First-principles data

Task: estimate the DFT (r2SCAN) result for Ba4ZrRu3O12 (R-3m).
Answer: crystallographic density D<sub>x</sub> 6.70 g/cm^3, decomposition energy ΔE<sub>d</sub> (compound minus competing phases) -8 meV atom⁻¹ and E<sub>coh</sub> per atom 5.79 eV/atom

Q: What does hybrid DFT (HSE06) give for weberite strontium pyroantimonate?
A: The HSE06 lattice thermal conductivity in the a direction at 300 K from the phonon BTE is 3.83 W m⁻¹ K⁻¹, the b-axis lattice thermal conductivity at 300 K (HSE06, phonon BTE) is 4.10 W m⁻¹ K⁻¹, the κ<sub>L</sub> along c at 300 K (HSE06, phonon BTE) is 3.50 W m⁻¹ K⁻¹, the thermal-conductivity-weighted median phonon mean free path at 300 K from HSE06 BTE calculations is 25.8 nm, the isotropic average of κ<sub>l</sub> at 300 K in the absence of isotopic disorder (HSE06 Boltzmann transport calculation) is 3.82 W m⁻¹ K⁻¹ and the τ<sub>4ph</sub>⁻¹/τ<sub>tot</sub>⁻¹ for heat-carrying phonons at T = 300 K (HSE06, Boltzmann equation) is 13.8 %.